Compound & Space group & System & Theory & Work function [eV] \\
\hline
MoPt₅Cu₄(110) surface & P4/mmm & 3.9 Å thick layer & DFT (PBEsol) & 5.34 \\